Simulation summary

1. SrZnOTe [P212121]: r2SCAN meta-GGA mean Bader effective charge QB of Sr 1.54 e, mean Bader effective charge QB of Zn 0.94 e, mean Bader effective charge QB of O -1.38 e, mean Bader effective charge QB of Te -1.10 e
2. Rh2Cd5 [#55]: r2SCAN meta-GGA mean Bader effective charge QB of Rh -0.58 e, mean Bader effective charge QB of Cd 0.23 e
3. C11H12N2S [#2]: r2SCAN+rVV10 mean Bader effective charge QB of C 0.17 e, mean Bader effective charge QB of H 0.04 e, mean Bader effective charge QB of N -1.27 e, mean Bader effective charge QB of S 0.13 e
4. Lu5Pd2Sb [#140]: r2SCAN meta-GGA mean Bader effective charge QB of Lu 1.32 e, mean Bader effective charge QB of Pd -2.16 e, mean Bader effective charge QB of Sb -2.17 e
5. NH4Y(C2O4)(SO4)·H2O [#14]: r2SCAN+rVV10 mean Bader effective charge QB of N -1.15 e, mean Bader effective charge QB of H 0.55 e, mean Bader effective charge QB of Y 2.37 e, mean Bader effective charge QB of C 1.76 e, mean Bader effective charge QB of S 4.11 e, mean Bader effective charge QB of O -1.35 e
6. RbCuVTe3 [#11]: r2SCAN+rVV10 mean Bader effective charge QB of Rb 0.78 e, mean Bader effective charge QB of Cu 0.18 e, mean Bader effective charge QB of V 1.20 e, mean Bader effective charge QB of Te -0.72 e
7. Sc3CoNi8 [R3m]: r2SCAN meta-GGA mean Bader effective charge QB of Sc 1.54 e, mean Bader effective charge QB of Co -0.04 e, mean Bader effective charge QB of Ni -0.57 e
8. La3Ni2Pd2Ge4 [Immm]: r2SCAN meta-GGA mean Bader effective charge QB of La 1.58 e, mean Bader effective charge QB of Ni -0.35 e, mean Bader effective charge QB of Pd -0.90 e, mean Bader effective charge QB of Ge -0.56 e
9. KUO2(NO3)3 [C2/c]: r2SCAN meta-GGA mean Bader effective charge QB of K 0.92 e, mean Bader effective charge QB of U 3.05 e, mean Bader effective charge QB of N 0.89 e, mean Bader effective charge QB of O -0.60 e
10. RbKZn2Sb2 [#164]: r2SCAN+rVV10 mean Bader effective charge QB of Rb 0.75 e, mean Bader effective charge QB of K 0.77 e, mean Bader effective charge QB of Zn 0.17 e, mean Bader effective charge QB of Sb -0.93 e
11. ScHfAs2 [#166]: r2SCAN meta-GGA mean Bader effective charge QB of Sc 1.63 e, mean Bader effective charge QB of Hf 1.79 e, mean Bader effective charge QB of As -1.71 e
12. Mn5Co6Sb [#71]: r2SCAN meta-GGA mean Bader effective charge QB of Mn 0.51 e, mean Bader effective charge QB of Co -0.43 e, mean Bader effective charge QB of Sb 0.02 e